First-principles data

Formula, Symmetry, Theory, Result
Sc3Ti2TaN6, C2/m, DFT (r2SCAN), elastic constant C11 506 GPa; elastic constant C12 133 GPa; elastic constant C13 142 GPa; elastic constant C22 507 GPa; elastic constant C23 144 GPa; elastic constant C33 503 GPa
barium copper sulfide BaCu2S2, Fddd, DFT (r2SCAN), VB1–VB2 splitting 0.03 eV
La-Mg-Ag compound La2Mg12Ag7, P-6, DFT (r2SCAN), E_form -0.2 eV per atom
calcium ruthenium hydride Ca2RuH6, Fm-3m, DFT (r2SCAN), average electron effective mass 0.72 m₀